DFT results

## surface-hydroxylated anatase TiO₂(001) (4.7 OH_t/nm²), N atom (in C7H20NSi, which has no bond to the surface; bonded to H, 2 C and Si; donating an H bond to O) of reacted SiMe3(NEt2) (turned into C7H20NSi (with H from the slab, with no bond to the surface)), coverage 0.78 × 10¹⁴ cm⁻²
HSE06 ΔSCF on r2SCAN+rVV10 geometries results
remark: not checked against measurements; the real surface's full reconstruction is left out; other products may be lower
core-level N 1s binding-energy shift (relative to N bonded to 2 C and Si in gaseous SiMe3(NEt2)): 3.09 eV

## dehydrated amorphous SiO₂ with strained, exposed Si sites and 1.4 free OH/nm², N atom (bonded to H, C and Si, and to Si of the surface) of intact adsorbed SiH2(NHtBu)2, coverage 0.69 × 10¹⁴ cm⁻²
HSE06 ΔSCF on r2SCAN+rVV10 geometries results
remark: not checked against measurements; one small patch, and a learned potential made the glass; the surface is metastable, as it has a lower form
core-level N 1s binding-energy shift (relative to N bonded to H, C and Si in gaseous SiH2(NHtBu)2): 2.49 eV

## pristine tungsten (110) substrate, N atom (bonded to 2 C and Hf, and to W of the surface) of intact adsorbed HfCp(NMe2)3, coverage 0.88 × 10¹⁴ cm⁻²
r2SCAN ΔSCF on r2SCAN+rVV10 geometries results
remark: not checked against measurements; partly dissociated, with a bond stretched by over 18%
core-level N 1s binding-energy shift (relative to N bonded to 2 C and Hf in gaseous HfCp(NMe2)3, a mean over 3 such atoms, after adding the adsorbate-free surface's work function): 0.51 eV
initial-state part of the N 1s shift (relative to N bonded to 2 C and Hf in gaseous HfCp(NMe2)3, a mean over 3 such atoms, after adding the adsorbate-free surface's work function): 2.60 eV
final-state (screening) part of the N 1s shift (relative to N bonded to 2 C and Hf in gaseous HfCp(NMe2)3, a mean over 3 such atoms, after adding the adsorbate-free surface's work function): -2.09 eV

## (2×1)-reconstructed Si(100) surface with one Si–NH₂ and one Si–H per dimer, all Si–NH₂ on the same side of the row, N atom (bonded to 2 C and Zr; accepting an H bond from N; one of 4 alike) of intact adsorbed Zr(NMe2)4, coverage 0.85 × 10¹⁴ cm⁻²
r2SCAN ΔSCF on r2SCAN+rVV10 geometries results
remark: not checked against measurements
ΔEb(N 1s) vs. gas-phase Zr[N(CH3)2]4 (N bonded to 2 C and Zr): -1.28 eV
initial-state contribution to the N 1s core-level shift relative to N bonded to 2 C and Zr in gas-phase Zr(NMe2)4: -0.18 eV
relaxation contribution to the N 1s BE shift relative to N bonded to 2 C and Zr in the free Zr(NMe2)4 molecule: -1.10 eV

## hexagonal gallium(III) nitride, fluorine interstitial adjacent to lithium at the gallium position, charge -1, atom: N with 1 F at 1.49 Å and 3 Ga at 1.95 to 1.99 Å, 1.5 Å from the defect
r2SCAN ΔSCF results
remark: such values missed their lab check
N 1s XPS chemical shift relative to the defect-free host: 1.68 eV
initial-state component of the nitrogen 1s XPS chemical shift, referenced to the defect-free host: 1.73 eV
screening contribution to the N 1s binding-energy shift with respect to the pristine crystal: -0.05 eV

## Si3N4 on the polar faces of Al0.25Ga0.75N, N atom (bonded to 2 Si at 1.72 to 1.77 Å and 1 Ga at 1.96 Å; 0.0 Å from the defect's centre; 1.3 Å into the amorphous Si3N4 from the interface at the metal face (0001) of Al0.25Ga0.75N) at an N dangling bond (backed by two Si and one Ga) (charge -1; 1.3 Å into the amorphous Si3N4 from the interface at the metal face (0001) of Al0.25Ga0.75N) in a stack
r2SCAN ΔSCF on HSE06 geometries results
remark: atoms' shifts narrowly missed their lab check; one small model of the interface; includes this model's interface dipole
N 1s BE shift (reference: mean line position inside defect-free Al₀.₂₅Ga₀.₇₅N): -0.70 eV

## h-BN (P63/mmc), B on N's site next to a vacancy of N, at the measured lattice, charge +1, atom: N with 3 B at 1.37 to 1.49 Å, 2.5 Å from the defect
r2SCAN ΔSCF results
remark: such values missed their lab check
N 1s XPS chemical shift relative to the defect-free host: 1.66 eV
initial-state component of the nitrogen 1s XPS chemical shift, referenced to the defect-free host: 1.77 eV
screening contribution to the N 1s binding-energy shift with respect to the pristine crystal: -0.11 eV

## clean Ge(100)-p(2×2) with buckled dimers, N atom (bonded to 2 C and Zr; one of 2 alike) of intact adsorbed Zr(NMe2)4, coverage 0.78 × 10¹⁴ cm⁻²
HSE06 ΔSCF on r2SCAN+rVV10 geometries results
remark: not checked against measurements
ΔEb(N 1s) vs. gas-phase Zr[N(CH3)2]4 (N bonded to 2 C and Zr): 0.06 eV